DFT results

According to r²SCAN+SOC, monoclinic YAgMgTe₃ (space group #11) (remark: The undoped crystal's own electrons and holes change the coefficient by 10 μV/K or more up to 10¹⁸ per cm³ at 600 K and up to 10¹⁹ at 900 K, and the second set's often at heavier doping and lower temperature too. Those values, of which some even have their sign reversed, hang on the gap, and on giving electrons and holes the same relaxation time. r2SCAN usually makes a gap too narrow. HSE06 gives these bands a gap of 0.89 eV) has a undoped conductivity over relaxation time (300 K) of 1.2e-05 ×10¹⁸ per Ω m s, a undoped conductivity over relaxation time (600 K) of 0.012 ×10¹⁸ per Ω m s and a undoped conductivity over relaxation time (900 K) of 0.16 ×10¹⁸ per Ω m s.
At the r²SCAN+U level, orthorhombic Li₂MnBr₄ (space group #65) shows a rms displacement along one axis at 298 K (Li) of 0.198 Å, a rms displacement along one axis at 298 K (Mn) of 0.133 Å and a rms displacement along one axis at 298 K (Br) of 0.131 Å.